{"compound": "Sc2TeS", "space_group": "R-3m", "system": "on the lattice of Y2TeS", "method": "PBEsol", "remark": "doubtful", "ρ(300 K) [micro-ohm cm]": 96.7}
{"compound": "tetragonal CuSrO2", "method": "r2SCAN", "ρ(300 K) [micro-ohm cm]": 10.8}
{"compound": "tetragonal AlMg2Y3", "space_group": "P4/mmm", "method": "PBEsol", "ρ(300 K) [micro-ohm cm]": 82.6}
{"compound": "Nb5TiCN5", "space_group": "P3m1", "method": "r2SCAN", "ρ(300 K) [micro-ohm cm]": 35.2}
{"compound": "cubic Pt6Mg2B", "space_group": "Fm-3m", "method": "PBEsol", "ρ(300 K) [micro-ohm cm]": 20.3}
{"compound": "Y2Pt2Te", "space_group": "P-6m2", "system": "on the lattice of Y2Ni2Te", "method": "r2SCAN", "remark": "doubtful", "ρ(300 K) [micro-ohm cm]": 107.3}
{"compound": "orthorhombic MoW2", "space_group": "Cmmm", "method": "r2SCAN", "ρ(300 K) [micro-ohm cm]": 6.1}
{"compound": "trigonal Sc3Sb2Se", "space_group": "P-3m1", "method": "r2SCAN", "ρ(300 K) [micro-ohm cm]": 32.4}
{"compound": "face-centered cubic palladium", "system": "[110] axis strained uniaxially by +2.4%", "measured": "unstrained Pd (Fm-3m): resistivity 10.8 μΩ cm (293 K)", "method": "PBEsol", "ρ(300 K) [micro-ohm cm]": 8.1}
{"compound": "tetragonal AlCuMg4", "space_group": "I422", "method": "r2SCAN", "ρ(300 K) [micro-ohm cm]": 8.9}
{"compound": "orthorhombic AuPdCuMg", "space_group": "Pmmm", "system": "lattice parameters set to MgPtPdAu values", "method": "r2SCAN", "ρ(300 K) [micro-ohm cm]": 5.2}
{"compound": "Hf3NbAl2C2", "space_group": "P3m1", "method": "PBEsol", "ρ(300 K) [micro-ohm cm]": 24.0}
{"compound": "rhombohedral LaBaTe2", "space_group": "R-3m", "method": "r2SCAN", "ρ(300 K) [micro-ohm cm]": 33.1}
{"compound": "face-centered cubic silver", "measured": "resistivity 1.61 μΩ cm (298 K, high purity)", "method": "r2SCAN", "ρ(300 K) [micro-ohm cm]": 1.8}
{"compound": "trigonal ScY3C2Te2", "space_group": "P3m1", "system": "lattice parameters set to Y3ScC2Se2 values", "method": "PBEsol", "ρ(300 K) [micro-ohm cm]": 35.3}
{"compound": "orthorhombic Nb2Ta2CN3", "space_group": "Amm2", "method": "PBEsol", "ρ(300 K) [micro-ohm cm]": 19.5}
{"compound": "rhombohedral Ge3C", "space_group": "R3m", "system": "under uniaxial strain of -2.25% in the [11-20] direction, other dimensions fixed", "method": "r2SCAN", "remark": "doubtful", "ρ(300 K) [micro-ohm cm]": 59.3}
{"compound": "trigonal PtCoHf2Ge2", "space_group": "P3m1", "method": "PBEsol", "ρ(300 K) [micro-ohm cm]": 66.7}
{"compound": "hexagonal ordered ScSe0.5S0.5", "space_group": "P6_3/mmc", "method": "PBEsol", "ρ(300 K) [micro-ohm cm]": 34.1}
{"compound": "orthorhombic NiPtRu2", "space_group": "Cmmm", "method": "PBEsol", "ρ(300 K) [micro-ohm cm]": 13.6}
{"compound": "SrNiCuSi", "space_group": "R3m", "method": "r2SCAN", "ρ(300 K) [micro-ohm cm]": 12.0}
{"compound": "cubic GaCu2Ti", "space_group": "F-43m", "method": "r2SCAN", "ρ(300 K) [micro-ohm cm]": 26.0}
{"compound": "Zr3Au2Ga", "space_group": "P4/mmm", "method": "PBEsol", "ρ(300 K) [micro-ohm cm]": 20.9}
{"compound": "orthorhombic AuRh2Mg3", "space_group": "Cmmm", "method": "PBEsol", "ρ(300 K) [micro-ohm cm]": 5.0}